First-principles data

We ran r2SCAN+rVV10 on Ca2Cu2Sr [Cmc21, No. 36] and found that its absorption of a small sphere in water (400 to 700 nm) is 49 μm²/μm³ and its absorption of a small sphere in water (700 to 1350 nm) is 5.3 μm²/μm³.
We ran r2SCAN+rVV10 on SbSnTe2 [P4/mmm, No. 123] and found that its nearest neighbours (Sb–Te) is 3.15 Å and its nearest neighbours (Sn–Te) is 3.15 Å.
When ZrPdZn2 [Cmcm] is calculated with DFT-r2SCAN, the wavelength (dip in reflectance) is 650 nm and the reflectance (dip in reflectance) is 53 %.
When As4Ni4TiZr2 [Pm, No. 6] is calculated with DFT-r2SCAN, the volume is 15.6 Å³/atom.